clean Mo(110) vs. hydroxylated m-ZrO2(-111) with 4.5 bridging OH/nm², initial uptake of dicarbonyl(methylcyclopentadienyl)(nitrosyl)molybdenum with no inhibitor, precursor at 10 Pa / transition-state theory on rev-vdW-DF2//r²SCAN+rVV10 (no better than guessing on published processes) (remark: this method missed its lab check on sticking probabilities; first steps on ideal surfaces, not a film's selectivity; this approach missed its lab check on selectivity; uptake on Mo(110) may be too high) / decadic logarithm of the uptake rate ratio r(Mo(110))/r(ZrO2) at 150 °C: 8.1 / decadic logarithm of the uptake rate ratio r(Mo(110))/r(ZrO2) at 250 °C: 7.7 / decadic logarithm of the uptake rate ratio r(Mo(110))/r(ZrO2) at 350 °C: 7.4